Calculations on a neutral W-on-Nb antisite in NbWS4 (P-6m2) (24-atom cell, from the pure elements) with PBE+D3(BJ) yield a formation energy of 0.54 eV.
With LAK, we obtain for TaNbN (P31m) a density of states within about 0.4 eV of the Fermi level of 0.350 states/eV per atom.
With PW91, we obtain for a neutral Zn vacancy (12-fold site) in SrZn13 (Fm-3c) (28-atom cell) a density of states within about 0.4 eV of the Fermi level of 0.196 states/eV per atom.
With MACE-MPA-0 (machine-learned potential), we obtain for Ge (germanium) a shear modulus (Hill average) of 42.39 GPa, a Young's modulus (Hill average) of 106.7 GPa, an elastic constant C11 of 112.2 GPa, an elastic constant C12 of 54.01 GPa, an elastic constant C44 of 54.54 GPa and a Poisson's ratio (Hill average) of 0.258. In experiments on Ge (Fd-3m), the shear modulus is 56.46 GPa, the Young's modulus is 131.7 GPa (298 K), the C11 is 129.2 GPa (single crystal, 293 K, ultrasonic), the C12 is 48 GPa (diamond), the C44 is 67 GPa (single crystal, 293 K, ultrasonic) and the Poisson's ratio is 0.278 (close to -s12/s11, cube-axis value).